Computed values

## phosphorus-doped 2H-WSe2 (P63/mmc) at a doping level of 3.2×10²⁰ atoms/cm³ (1% Se-site substitution), ordered uncharged dopants in a bulk layered crystal, r2SCAN+rVV10-optimized lattice of the undoped material, spin-orbit effects ignored
r2SCAN on r2SCAN+rVV10 geometries results
remark: the same calculation in HSE06 missed its lab check
conductivity effective mass along c for the undoped host with rigid bands at the same hole concentration: 0.962 m₀
Drude optical mass transverse to c for the rigid valence bands of the undoped host with the same number of holes: 0.810 m₀

## 2H-phase WSe2 (P63/mmc) with 4.17% V-for-W substitution (dopant concentration 6.7×10²⁰ cm⁻³), ordered uncharged dopants in a bulk layered crystal, r2SCAN+rVV10-optimized lattice of the undoped material, spin-orbit effects ignored
r2SCAN on r2SCAN+rVV10 geometries results
remark: the same calculation in HSE06 missed its lab check
conductivity effective mass along c for the undoped host with rigid bands at the same hole concentration: 1.19 m₀
Drude optical mass transverse to c for the rigid valence bands of the undoped host with the same number of holes: 0.754 m₀

## Sn-substituted α-Ga2O3 (R-3c) ([Sn] = 1.3×10²¹ cm⁻³, 3.12% of Ga sites), neutral dopants in a periodic supercell, undoped r2SCAN lattice parameters, without SOC
r2SCAN results
remark: the same calculation in HSE06 missed its lab check
optical effective mass along the c axis (undoped host, rigid bands, same electron concentration): 0.454 m₀
optical effective mass perpendicular to the c axis (undoped host, rigid bands, same electron concentration): 0.431 m₀